First-principles data

compound & system & theory & remark & result \\
\hline
indium gallium oxide (amorphous, 1 In per 5 Ga) & Ga atom (neighbours O at 1.82, 1.83 and 1.86 Å; H at 1.61 Å; nearest metal Ga at 3.02 Å; 1.61 Å from the defect) at an O vacancy holding one H (charge +1; as H on metal; the missing O was bonded to 1 In and 2 Ga; nearest metals Ga at 1.7 Å, In at 2.1 Å, Ga at 2.3 Å, Ga at 3.2 Å and Ga at 3.4 Å) & HSE06 on r²SCAN geometries & such values missed their lab check; a learned potential made the glass & ⁷¹Ga C_Q -17.8 MHz; η (EFG) 0.77 \\
non-crystalline InGaZnO4 formed by cooling at 270 kelvin per picosecond & Ga atom (bonded to 5 O; 3.39 Å from the defect) at two interstitial H from a split H2 (charge 0; as one H on metal and a hydroxyl; the metals nearest to either H are Zn at 1.7 Å, In at 2.1 Å, Zn at 2.5 Å, Zn at 2.5 Å and In at 2.7 Å) & HSE06 on r²SCAN geometries & such values missed their lab check; a learned potential made the glass & ⁷¹Ga C_Q -25.8 MHz \\
indium gallium oxide (amorphous, 2 In per 1 Ga) & Ga atom (bonded to 5 O; 2.93 Å from the defect) at interstitial H (charge -1; as H on metal; nearest metals In at 1.8 Å, Ga at 2.5 Å, Ga at 2.8 Å, Ga at 2.9 Å and Ga at 3.0 Å) & HSE06 on r²SCAN geometries & such values missed their lab check; a learned potential made the glass; usually not the lowest form at this charge; includes a lasting rearrangement of the glass & ⁷¹Ga C_Q 24.7 MHz \\
amorphous InGaZnO_x (In/Ga/Zn molar ratio 2/3/1) & Ga atom (bonded to 4 O; 3.95 Å from the defect) at an O vacancy holding one H (charge -1; as H on metal; the missing O was bonded to 1 In, 1 Ga and 1 Zn; nearest metals In at 1.8 Å, Zn at 2.1 Å, Ga at 2.3 Å, In at 3.2 Å and In at 3.3 Å) & HSE06 on r²SCAN geometries & such values missed their lab check; a learned potential made the glass; it may ionize in a larger cell; metals trap two of the electrons, and in HSE06 such forms are almost never as stable as charge +1; includes a lasting rearrangement of the glass & ⁷¹Ga C_Q 20.5 MHz \\
amorphous In-Ga oxide (In:Ga = 1:1) & Ga atom (bonded to 4 O; 3.96 Å from the defect) at an O vacancy (charge 0; the missing O was bonded to 1 In and 2 Ga; nearest metals In at 1.5 Å, Ga at 1.8 Å, Ga at 2.5 Å, Ga at 3.0 Å and Ga at 3.6 Å) & LAK on r²SCAN geometries & such values missed their lab check; a learned potential made the glass & ⁷¹Ga C_Q -9.4 MHz \\
indium gallium oxide (amorphous, 1 In per 2 Ga) & Ga atom (bonded to 4 O; 3.43 Å from the defect) at an O vacancy (charge 0; the missing O was bonded to 3 Ga; nearest metals Ga at 1.6 Å, Ga at 2.0 Å, Ga at 2.1 Å, In at 3.3 Å and Ga at 3.4 Å) & DFT (r2SCAN) & such values missed their lab check; a learned potential made the glass; includes a lasting rearrangement of the glass & ⁷¹Ga C_Q 19.7 MHz; η (EFG) 0.51 \\
amorphous In-Ga-Zn oxide (In:Ga:Zn = 2:1:2) & Ga atom (bonded to 4 O; 3.45 Å from the defect) at interstitial H (charge -1; as a hydroxyl; nearest metals Zn at 2.3 Å, Zn at 2.4 Å, In at 2.4 Å, Zn at 2.5 Å and Ga at 3.3 Å) & DFT (r2SCAN) & such values missed their lab check; a learned potential made the glass; it may ionize in a larger cell; metals trap two of the electrons, and in HSE06 such forms are almost never as stable as charge +1 & ⁷¹Ga C_Q 7.6 MHz; η (EFG) 0.40 \\
amorphous Ga2O3 & Ga atom (bonded to 5 O; to 4 O without the defect; 2.39 Å from the defect) at interstitial H (charge -1; as a hydroxyl; nearest metals Ga at 2.4 Å, Ga at 2.5 Å, Ga at 2.8 Å, Ga at 3.0 Å and Ga at 3.0 Å) & LAK on r²SCAN geometries & such values missed their lab check; a learned potential made the glass; metals trap two of the electrons; includes a lasting rearrangement of the glass & ⁷¹Ga C_Q 17.7 MHz \\
amorphous In-Ga-Zn oxide (In:Ga:Zn = 3:1:2) & Ga atom (bonded to 4 O; 2.43 Å from the defect) at interstitial H (charge +1; as a hydroxyl; nearest metals In at 2.4 Å, In at 2.4 Å, Ga at 2.4 Å, Zn at 2.6 Å and Zn at 3.2 Å) & DFT (r2SCAN) & such values missed their lab check; a learned potential made the glass & ⁷¹Ga C_Q 10.6 MHz; η (EFG) 0.65 \\
gallium zinc oxide (amorphous, 5 Ga per 1 Zn) & Ga atom (bonded to 4 O; 2.39 Å from the defect) at an O vacancy holding two H (charge +2; as one H on metal and a hydroxyl; the missing O was bonded to 2 Ga and 1 Zn; nearest metals Ga at 1.8 Å, Ga at 2.1 Å, Zn at 2.5 Å, Ga at 2.9 Å and Ga at 3.1 Å) & DFT (r2SCAN) & such values missed their lab check; a learned potential made the glass & ⁷¹Ga C_Q 15.6 MHz; η (EFG) 0.87 \\
amorphous Ga-Zn oxide (Ga:Zn = 1:1) & Ga atom (bonded to 5 O; 3.40 Å from the defect) at an O vacancy (charge 0; the missing O was bonded to 1 Ga and 2 Zn; nearest metals Ga at 1.5 Å, Zn at 1.8 Å, Zn at 2.1 Å, Ga at 2.8 Å and Ga at 3.3 Å) & LAK on r²SCAN geometries & such values missed their lab check; a learned potential made the glass & ⁷¹Ga C_Q -11.9 MHz \\
indium gallium oxide (amorphous, 3 In per 1 Ga) & Ga atom (bonded to 4 O; to 6 O without the defect; 2.98 Å from the defect) at interstitial H (charge -1; as H on metal; nearest metals In at 1.7 Å, In at 2.1 Å, In at 2.9 Å, Ga at 3.0 Å and In at 3.6 Å) & HSE06 on r²SCAN geometries & such values missed their lab check; a learned potential made the glass; usually not the lowest form at this charge; includes a lasting rearrangement of the glass & ⁷¹Ga C_Q -26.1 MHz \\
gallium zinc oxide (amorphous, 2 Ga per 1 Zn) & Ga atom (bonded to 5 O; to 4 O without the defect; 2.41 Å from the defect) at interstitial H (charge -1; as a hydroxyl; nearest metals Ga at 2.4 Å, Zn at 2.5 Å, Zn at 3.1 Å, Ga at 3.1 Å and Zn at 3.2 Å) & DFT (r2SCAN) & such values missed their lab check; a learned potential made the glass; it may ionize in a larger cell; metals trap two of the electrons & ⁷¹Ga C_Q 14.3 MHz; η (EFG) 0.69 \\
amorphous InGaZnO_x (In/Ga/Zn molar ratio 1/1/4) & Ga atom (bonded to 4 O; 3.65 Å from the defect) at an O vacancy holding one H (charge -1; as H on metal; the missing O was bonded to 1 In and 3 Zn; nearest metals Zn at 1.7 Å, Zn at 1.9 Å, Zn at 2.0 Å, In at 2.4 Å and Zn at 3.6 Å) & HSE06 on r²SCAN geometries & such values missed their lab check; a learned potential made the glass; it may ionize in a larger cell; metals trap two of the electrons, and in HSE06 such forms are almost never as stable as charge +1; includes a lasting rearrangement of the glass & ⁷¹Ga C_Q 9.5 MHz \\
amorphous In-Ga-Zn oxide (In:Ga:Zn = 1:3:2) & Ga atom (bonded to 4 O at 1.82 to 1.91 Å), defect-free, quenched sample 6 & LAK on r²SCAN geometries & such values missed their lab check; a learned potential made the glass & ⁷¹Ga C_Q 17.2 MHz \\
amorphous InGaZnO_x (In/Ga/Zn molar ratio 1/4/1) & Ga atom (bonded to 4 O at 1.82 to 1.93 Å), defect-free, quenched sample 7 & r²SCAN with semicore states & such values missed their lab check; a learned potential made the glass & ⁷¹Ga C_Q 24.2 MHz \\
gallium zinc oxide (amorphous, 1 Ga per 2 Zn) & Ga atom (bonded to 5 O at 1.88 to 2.02 Å), defect-free, quenched sample 6 & r²SCAN with semicore states & such values missed their lab check; a learned potential made the glass & ⁷¹Ga C_Q 24.1 MHz \\
amorphous InGaZnO_x (In/Ga/Zn molar ratio 3/1/1) & Ga atom (bonded to 5 O at 1.88 to 2.06 Å), defect-free, quenched sample 5 & r²SCAN with semicore states & such values missed their lab check; a learned potential made the glass & ⁷¹Ga C_Q -14.2 MHz \\
amorphous InGaZnO_x (In/Ga/Zn molar ratio 5/1/3) & Ga atom (with a share of the trapped electrons; neighbours O at 1.87, 1.88 and 1.93 Å; nearest metal Zn at 2.46 Å; 1.42 Å from the defect) at an O vacancy (charge 0; the missing O was bonded to 1 In, 1 Ga and 1 Zn; nearest metals Ga at 1.4 Å, Zn at 1.6 Å, In at 2.1 Å, Zn at 3.3 Å and Zn at 3.4 Å) & LAK on r²SCAN geometries & such values missed their lab check; a learned potential made the glass & ⁷¹Ga C_Q 16.7 MHz; η (EFG) 0.80 \\
amorphous InGaZnO_x (In/Ga/Zn molar ratio 4/1/1) & Ga atom (bonded to 4 O; 2.71 Å from the defect) at an O vacancy with one H 4.1 Å away (charge -1; as H on metal; the missing O was bonded to 3 In and 1 Ga; the metals nearest to the vacant site are In at 1.6 Å, In at 1.7 Å, In at 2.5 Å, In at 3.3 Å and In at 3.4 Å) & LAK on r²SCAN geometries & such values missed their lab check; a learned potential made the glass; it may ionize in a larger cell; metals trap two of the electrons, and in HSE06 such forms are almost never as stable as charge +1 & ⁷¹Ga C_Q 22.0 MHz \\
amorphous InGaZnO_x (In/Ga/Zn molar ratio 3/2/1) & Ga atom (bonded to 5 O; 3.72 Å from the defect) at interstitial H (charge +1; as a hydroxyl; nearest metals Ga at 2.5 Å, In at 2.6 Å, In at 2.8 Å, In at 3.1 Å and In at 3.3 Å) & LAK on r²SCAN geometries & such values missed their lab check; a learned potential made the glass & ⁷¹Ga C_Q 18.3 MHz \\
amorphous InGaZnO_x (In/Ga/Zn molar ratio 10/1/1) & Ga atom (bonded to 5 O; 2.48 Å from the defect) at interstitial H (charge -1; as a hydroxyl; nearest metals Ga at 2.5 Å, In at 2.7 Å, In at 2.9 Å, In at 2.9 Å and In at 2.9 Å) & LAK on r²SCAN geometries & such values missed their lab check; a learned potential made the glass; metals trap two of the electrons, and in HSE06 such forms are almost never as stable as charge +1; the sign means little, as η is near 1 & ⁷¹Ga C_Q -14.0 MHz \\
amorphous InGaZnO_x (In/Ga/Zn molar ratio 1/3/6) & Ga atom (bonded to 5 O; to 4 O without the defect; 3.81 Å from the defect) at an O vacancy with one H 2.9 Å away (charge -1; as H on metal; the missing O was bonded to 1 Ga and 3 Zn; the metals nearest to the vacant site are Zn at 1.7 Å, Ga at 1.7 Å, Zn at 1.7 Å, Zn at 2.6 Å and Zn at 2.9 Å) & HSE06 on r²SCAN geometries & such values missed their lab check; a learned potential made the glass; metals trap two of the electrons, and in HSE06 such forms are almost never as stable as charge +1 & ⁷¹Ga C_Q 16.0 MHz \\
amorphous InGaZnO_x (In/Ga/Zn molar ratio 1/1/2) & Ga atom (bonded to 4 O; 3.49 Å from the defect) at an O vacancy (charge +2; the missing O was bonded to 1 Ga and 2 Zn; nearest metals Zn at 2.4 Å, Zn at 2.5 Å, Ga at 3.0 Å, Zn at 3.1 Å and Ga at 3.3 Å) & DFT (r2SCAN) & such values missed their lab check; a learned potential made the glass & ⁷¹Ga C_Q 19.2 MHz; η (EFG) 0.53 \\